Simulation summary

SrYGa3 (Cmcm, no. 63)
functional: r2SCAN meta-GGA
reflectivity at 450 nm: 41 %
reflectivity at 550 nm: 51 %
reflectivity at 633 nm: 51 %
reflectivity at 650 nm: 50 %

GdMnGe (Pnma), 155Gd Mössbauer spectrum
functional: r2SCAN meta-GGA
Gd IS (vs. SmPd3 source): 0.44 mm/s

Pd3Cd2In (Cmmm, no. 65)
functional: r2SCAN meta-GGA
reflectivity at 450 nm: 39 %
reflectivity at 550 nm: 50 %
reflectivity at 633 nm: 71 %
reflectivity at 650 nm: 75 %

Sr2Ca3Si7 (P-62m, no. 189)
functional: r2SCAN meta-GGA
elastic stiffness C11: 112 GPa
elastic stiffness C12: 30.3 GPa
elastic stiffness C13: 29.9 GPa
elastic stiffness C33: 129 GPa
elastic stiffness C44: 36.9 GPa

Nb4MoSi3 (I4/mcm)
functional: r2SCAN meta-GGA
nearest-neighbour spacing d(Mo–Mo): 2.51 Å
nearest-neighbour spacing d(Si–Si): 2.51 Å
minimum molybdenum–silicon bond distance d_min: 2.59 Å
minimum niobium–silicon bond distance d_min: 2.64 Å

CuAl2Se3S (P1)
functional: r2SCAN meta-GGA
site-projected magnetic moment of Cu: 0.32 μB
site-projected magnetic moment of S: 0.06 μB

CsRb(SeH)2 (Pm)
functional: r2SCAN+rVV10
hole eff. mass (12° from c): 1.0 mₑ
hole effective mass at 12 degrees from the direction perpendicular to the bc plane: 1.5 mₑ
hole effective mass along the b axis: 2.5 mₑ

NbCo2Pd (P4/mmm, no. 123)
functional: r2SCAN meta-GGA
average volume per atom: 13 Å^3/atom

EuCO2Cl (C2/m, no. 12)
functional: r2SCAN meta-GGA
E above hull: 48 meV atom⁻¹
cohesive energy (E_coh): 5.57 eV per atom
ρ_calc: 4.95 g/cm³

CeThO4 (P4/mmm, no. 123)
functional: r2SCAN + SOC
valence-band spin splitting: 0.00 meV
k-linear spin-splitting coefficient of the valence band: 0.00 eV Å
CB spin splitting: 0.00 meV
spin-splitting coefficient α for conduction electrons: 0.00 eV Å

LaNiRhGaSn (P4/nmm, no. 129)
functional: r2SCAN meta-GGA
volume-specific absorption cross-section σ_abs/V of a small sphere in H₂O (400–700 nm): 20 μm²/μm³
volume-specific absorption cross-section σ_abs/V of a small sphere in H₂O (700–1350 nm): 6.5 μm²/μm³

BaEuCl2F2 (P4mm, no. 99)
functional: r2SCAN shifted to the HSE06 gap
photon energy hν at the 1 per micron onset of direct absorption: 4.35 eV
theoretical absorption onset relative to the band gap: 1.18 eV
photon energy hν at the 10 per micron onset of direct absorption: 4.62 eV
optical absorption coefficient for vertical transitions at a wavelength of 589 nm: 0.00 per μm
ideal solar cell efficiency η (thickness L = 0.5 μm, direct absorption): 1.1 %

Co2Rh2Ir3 (C2/m, no. 12)
functional: r2SCAN meta-GGA
ρ × λ (worst axis): 15.3 ×10⁻¹⁶ Ω m²

RbMnTiSe3 (P21/m, no. 11)
functional: r2SCAN+rVV10
electron effective mass me* along the a direction: 0.46 mₑ
electron m* (∥ b): 6.1 mₑ
effective electron mass along c*: 28 mₑ

Cu3CrTe2S2 (Cmm2, no. 35)
functional: r2SCAN meta-GGA
elastic stiffness C11: 82.8 GPa
elastic stiffness C12: 24.6 GPa
elastic stiffness C13: 24.1 GPa
elastic stiffness C22: 57.3 GPa
elastic stiffness C23: 24.2 GPa
elastic stiffness C33: 60.7 GPa

Zr2Ni3PtSi4 (P-4m2, no. 115)
functional: r2SCAN meta-GGA
average net Bader charge per Zr atom: 1.70 e
average net Bader charge per Ni atom: -1.04 e
average net Bader charge per Pt atom: -1.98 e
average net Bader charge per Si atom: 0.42 e